Calculated properties

We ran LAK ΔSCF on r²SCAN geometries on an O atom (neighbours Ga at 1.90 Å (which has 4 O), Zn at 1.95 Å (4 O), In at 2.18 Å (5 O), In at 2.36 Å (6 O); 2.63 Å from the defect) at an O vacancy (charge 0; the missing O was bonded to 1 In, 1 Ga and 2 Zn; nearest metals Ga at 1.5 Å, Zn at 1.5 Å, In at 2.2 Å, Zn at 2.5 Å and Zn at 3.6 Å) in InGaZnO4 (amorphous, quench rate = 3 K/ps) (remark: not checked against measurements; a learned potential made the glass) and found that its core-level O 1s binding-energy shift (relative to its element's mean in the defect-free film) is 0.39 eV.